DFT results

| compound | space group | functional | result |
|---|---|---|---|
| AgCaPO₄ | I4̄ | GGA-PBEsol | lowest zone-center optical phonon frequency (negative if imaginary) 64.31 cm-1; direction-averaged optical dielectric constant 2.854; long-wavelength index of refraction (isotropic average) 1.690; birefringence Δn (n_e − n_o) -0.015 |
| TiSnSe4 | P-3m1 | rev-vdW-DF2 | lowest zone-center optical phonon frequency (negative if imaginary) 28.79 cm-1 |